Sn-substituted rutile TiO2 (7 Sn_Ti per 8-f.u. cell), one quasi-random cell, stress-free, space group Immm, the ideal rutile cell's axes a ≤ b / r2SCAN+rVV10 (remark: this method missed its lab check; undoped rutile TiO2 comes out much too soft) / soft-mode frequency along the a axis 237 1/cm / soft-mode frequency along the b axis 237 1/cm / soft-mode frequency (E ∥ c) 407 1/cm / fractional soft-mode contribution to ε_ion along a 0.29 / soft-mode fraction of the ionic dielectric constant along b 0.29 / fraction of the c-axis ionic permittivity due to the soft mode 0.81
added Ti atom in a-Ru80P20, relaxed from the largest voids, mean over sites / r²SCAN (remark: a learned potential made the glass) / QTAIM charge of Ti at the saddle point of the hop with the smallest migration barrier 1.42 e / V_Bader(Ti) at the lowest-barrier saddle point 8.8 Å3 / Ti magnetic moment at the saddle point of the easiest hop 0.0 μ_B / first-neighbor distance of Ti at the saddle of the hop with the lowest activation energy 2.40 angstrom
GaMe3 adsorbed on amorphous Al2O3 with 7.2 OH per nm², coverage 0.90 per nm², intact / r2SCAN+rVV10 (remark: not checked against measurements; one small patch, and a learned potential made the glass; the surface is metastable, as it has a lower form; a bond of the surface opens) / electronic adsorption energy ΔE_ads, exothermic negative -1.35 eV
sinoite (Si2ON2), Ar at an interstitial site (Ar_{i}) / r²SCAN / Q_Bader(Ar), q = 0 -0.05 e
CHCHCHC* → CCHCHC* + H* on Mo(110) / harmonic transition-state theory on r2SCAN+rVV10//rev-vdW-DF2 (remark: the same calculation in rev-vdW-DF2 missed its lab check on barriers) / log10 of the forward rate constant in s⁻¹ at 200 °C 7.4 / log10 of the forward rate constant in s⁻¹ at 300 °C 8.4 / log10 of the forward rate constant in s⁻¹ at 400 °C 9.2 / log10 of the reverse rate constant in s⁻¹ at 300 °C, per site at unit coverages 4.2
wurtzite GaN (space group P63mc), W on Ga's site, net spin 1 μB at charge +2 and 2 μB at charge +1 / r2SCAN + one-dimensional multiphonon theory with HSE06 coupling (remark: other routes probably dominate; such values missed their lab check badly, and real capture can be far faster) / direct multiphonon electron capture cross-section at 300 K, charge state +2 9.1e-16 cm²
SiHF3 on Si-terminated TaSi2(10-12) / r2SCAN+rVV10//rev-vdW-DF2 (remark: the same calculation in rev-vdW-DF2 missed its lab check; some starts fell apart, so it may be short-lived) / adsorbate binding energy (negative = attractive) -0.27 eV / E_form (ref. HF(g), SiH4(g), H2(g)) -4.42 eV
clean Si(100)-p(2×2) with buckled dimers, band of the antisymmetric C-H stretch of CH2 bonded to C and N (the lower in wavenumber of 2 such; one mode per cell) at the reacting site after the step Hf(NEtMe)4 → Hf(NEtMe)3* + NEtMe*, 1.2 nm² cell / r2SCAN+rVV10 (remark: the product may have lower forms) / vibrational frequency in the harmonic approximation 2950 1/cm / fundamental frequency in the Morse oscillator model 2816 1/cm / harmonic frequency ω of the deuterated analog (D for H) 2188 1/cm
amorphous Si3N4 surface with 4.3 NH2 nm⁻² and 4.3 NH nm⁻², reaction N-H* + Ru(EtCp)2 → N-Ru(EtCp)* + EtCpH (Ru(EtCp)2 = bis(ethylcyclopentadienyl)ruthenium) at a full inhibitor layer of dichlorodimethylsilane (bound by SiMe2Cl2 + H* → SiC2H6Cl* + HCl; 2.6 per nm²), 1.16 nm² cell / optB88-vdW//r2SCAN+rVV10 (remark: not checked against measurements; its edge-sharing tetrahedra may be unusually reactive; one patch of a glass that a learned potential made; the slab has a lower form) / reaction energy from the separated reactants to the adsorbed products 2.67 eV
the gas-phase protolysis Mo(CH2CHCH2)Cp(CO)2 + HCl → Mo(CH2CHCH2)Cl(CO)2 + CpH / ωB97M-V//ωB97X-D3(BJ) (remark: this method missed its lab check on transition metals' reaction enthalpies) / enthalpy change from reactants to products at 298 K 120.3 kJ/mol / ΔG_rxn (100 °C, 1 bar) 101.6 kJ/mol / ΔG_rxn (200 °C, 1 bar) 96.7 kJ/mol / ΔG_rxn (300 °C, 1 bar) 92.0 kJ/mol / ΔG_rxn (400 °C, 1 bar) 87.4 kJ/mol
amorphous HfO2 with 6.7 OH per 100 Å² of surface, reaction WCl5 → WCl4* + Cl*, 1.19 nm² cell / r2SCAN+rVV10 (remark: one patch of a glass that a learned potential made; other bonds change too) / transition-state Bader charge of the reacting Hf atom 2.74 e / transition-state Bader charge of the reacting O atom -1.04 e / transition-state Bader charge of the reacting W atom 2.42 e / transition-state Bader charge of the reacting Cl atom -0.69 e
reduced-density amorphous InGaZnO4 (ρ = 4.75 g cm⁻³), nearest metal to an H on metal at an O vacancy holding one H (charge -1; with two electrons trapped on metals) / r2SCAN ΔSCF (remark: not checked against measurements; a learned potential made the glass; some sites may ionize in a larger cell; most sites are probably less stable than at charge +1) / Zn 2p ΔBE spread (1σ over the 4 selected sites that are Zn) 0.48 eV